First-principles data

rhombohedral Pb1 Ra1 Se2 [No. 166]; r²SCAN; wavenumber of the lowest-lying optical phonon at the Brillouin zone centre (negative if imaginary): 30.98 cm-1
hexagonal Mo3 Rh1 [No. 194]; PET-OMat-S (machine-learned potential); wavenumber of the lowest-lying optical phonon at the Brillouin zone centre (negative if imaginary): 14.36 cm-1
monoclinic Cd1 Cs2 F6 K1 [No. 12]; GGA-PBEsol; wavenumber of the lowest-lying optical phonon at the Brillouin zone centre (negative if imaginary): 12.44 cm-1
LiAgPbF6 [P312]; GGA-PBEsol; wavenumber of the lowest-lying optical phonon at the Brillouin zone centre (negative if imaginary): -26.25 cm-1
rhombohedral Al1 As2 B1 [No. 160], at 5 GPa; GGA-PBEsol; wavenumber of the lowest-lying optical phonon at the Brillouin zone centre (negative if imaginary): 45.74 cm-1
AuIn2 [Fm-3m], +0.75% uniaxial strain along [110]; GGA-PBEsol; wavenumber of the lowest-lying optical phonon at the Brillouin zone centre (negative if imaginary): 114.8 cm-1
2H-tungsten diselenide, +1.5% biaxial strain in the (0001) plane; rev-vdW-DF2; wavenumber of the lowest-lying optical phonon at the Brillouin zone centre (negative if imaginary): 22.03 cm-1
fluorite-type LuH2 [Fm-3m], +4.5% shear strain between [001] and [110]; HISS; wavenumber of the lowest-lying optical phonon at the Brillouin zone centre (negative if imaginary): 947.1 cm-1